First-principles data

electron-impact ion-pair formation from gas-phase CHFBr giving CHBr⁺ and F⁻
functional: PBE0-D3(BJ)//ωB97X-D3(BJ)
remark: not checked against measurements
thermodynamic threshold (T = 0 K): 10.65 eV

Ti5Si3 in P63/mcm, Si vacancy
functional: r2SCAN + dilute-defect thermodynamics with r2SCAN vibrations
remark: this method missed its lab check on diffusion in compounds; uses lower magnetic states in which it wasn't relaxed
base-10 logarithm of the equilibrium number of defects per lattice site at 400 °C in the stoichiometric compound: -15.8
log10 of the equilibrium defect concentration per lattice site at 400 °C with 0.2 at.% excess Si: -25.1
log10 of the equilibrium defect concentration per lattice site at 400 °C with 0.2 at.% excess Ti: -10.1